First-principles data

r²SCAN+rVV10 predicts that the band of the skeletal bend at C bonded to three C and Hf (mixed with the skeletal bend at CH bonded to two C and Hf; 2 modes per cell) at the reacting site after the step O-H* + Hf(MeCp)2Me(OMe) → O-Hf(MeCp)2Me* + MeOH on SiO2(101) (α-cristobalite, 4.9 single silanols/nm²) (1.6 nm² per periodic cell) (remark: the product may have lower forms) has a share of the named motion in the band of 55 %. r²SCAN+rVV10 gives the band of the bend of OH bonded to two Hf (mixed with the Hf-O stretch of OH bonded to two Hf; the 6th highest in wavenumber of 6 such; one mode per cell) at the reacting site before the step O-H* + O-HfCl3* → (O)2HfCl2* + HCl (earlier: HfCl4 binds at O-H and loses Cl as HCl) on amorphous HfO2 with 6.7 OH/nm² (1.2 nm² per periodic cell) (remark: one small patch, and a learned potential made the glass) a share of the named motion in the band of 54 %. r²SCAN+rVV10 gives the band of the twist of NH2 bonded to Hf and Si (mixed with the wag of NH2 bonded to Hf and Si; one mode per cell) at the reacting site after the step N-H* + HfCl4 → N-HfCl3* + HCl on β-Si3N4(10-10) (NH2: 4.5 nm⁻², NH: 4.5 nm⁻²) (1.3 nm² per periodic cell) (remark: the product may have lower forms) a share of the named motion in the band of 47 %.